First-principles data

| Compound | Symmetry | System | Functional | Remark | Result |
|---|---|---|---|---|---|
| Nb3V2Cr | Cmmm, #65 | +3.6% biaxial strain in the (001) plane, other dimensions held | rMS-RPBEl | doubtful: it relaxed to a cell whose proportions differ from the given one's by over 8% | computed band gap 0.0 eV |
| NaAlSe2S | Cm, #8 | on the lattice of NaTlSe2S | SG4 | doubtful: the gap is so narrow that the bands may be crossed or inverted | computed band gap 0.1 eV |
| Mg2H2O3 | P-3m1, #164 | -1% uniaxial strain along [11-20] | PET-OMAD-S+D3(BJ) (machine-learned potential) | without LO-TO splitting | highest optical phonon frequency at Γ 3742 cm^-1 |
| CdI2-type zirconium(IV) telluride | - | - | LDA | - | near-Fermi-level density of states (DOS, window half-width ≈ 0.2 eV) 0.321 states/eV per atom; mean carrier speed at the Fermi energy 4.416 10⁵ m/s |
| IrPtAl2 | P4/mmm, #123 | - | PBEsol | - | bulk modulus B0 226 GPa |
| Ra2AsI | R-3m | -3% uniaxial strain along [11-20] | DD-r2SCANH | - | computed Eg^dir 2.325 eV |
| Mg2HfRh4In | P4/mmm | - | WC | - | computed band gap 0.0 eV |
| ZrRh2Li | P4/mmm, #123 | - | HSE06 | without LO-TO splitting | highest optical phonon frequency at Γ 450 cm^-1 |
| LaCoSi3 | Fmm2 | - | r²SCAN | - | near-Fermi-level density of states (DOS, window half-width ≈ 0.4 eV) 0.342 states/eV per atom; highest zone-center phonon frequency of the computed cell 361.3 cm^-1 |
| Si4CGe3 | P-4m2 | - | r2SCAN+rVV10+SOC | - | formation enthalpy 0.2 eV/atom |
| Nb4Ru3Mo2 | P-3m1, #164 | - | LDA | - | computed band gap 0.0 eV |
| Rb2LuGaBrCl5 | P1, #1 | - | HSE06 | - | bulk modulus B0 17 GPa |
| CaPtNiSi2 | I-4m2, #119 | - | HSE06 | - | computed band gap 0.0 eV |
| Cu2HfAs2 | P-3m1 | - | PBEsol | - | near-Fermi-level density of states (DOS, window half-width ≈ 0.2 eV) 0.150 states/eV per atom; polycrystalline shear modulus in the Voigt-Reuss-Hill approximation 43.63 GPa; E_VRH 117.5 GPa; elastic stiffness coefficient c11 206.6 GPa; elastic stiffness coefficient c12 88.54 GPa; elastic stiffness coefficient c13 92.07 GPa |
| BaBr3 | P-1, #2 | - | GW (G₀W₀@r2SCAN) | - | computed band gap 4.1 eV |
| Mg2Hf3GeO10 | Cm, #8 | - | PBEsol | - | static relative permittivity 14 |